First-principles data

At the HSE06 ΔSCF on r2SCAN geometries level, the point defect Ag(Zr) in monoclinic zirconia (charge -1, atom: Ag with 4 O at 1.96 to 2.04 Å, part of the defect) (remark: such values missed their lab check, which had only other elements) shows an Ag 3d core-level binding energy shift relative to substitutional Ag on the Zr site in charge state -3 of 4.61 eV.

At the PBEsol ΔSCF on r2SCAN geometries level, interstitial Ag in beta-Si3N4 (space group P63/m) (charge +1, atom: Ag with 9 N at 2.39 to 2.82 Å and 5 Si at 2.75 to 3.08 Å, part of the defect) (remark: such values missed their lab check, which had only other elements) shows an Ag 3d core-level binding energy shift relative to substitutional Ag on the Si site in charge state -3 of 4.20 eV.